Calculated properties

Formula	Symmetry	Case	lab value	Method	Result
rock-salt PbSe	Fm-3m	+2.4% biaxial strain in the (110) plane	-	LDA	lowest zone-center optical phonon frequency (negative if imaginary) -38.09 cm-1
3R-NbS2	R3m	-	NbS2 (phase not stated): band gap 0 eV (a metal, no gap)	HSE12s	calculated E$_{gap}$ 0.00 eV
tetragonal TaAu	P4/nmm	-	-	r2SCAN	formation energy from the elements -0.11 eV per atom
hexagonal Si$_{5}$C	P$\bar{6}$m2	-	-	r²SCAN-L	DOS within ~0.4 eV of E$_{F}$ 0.108 states/eV per atom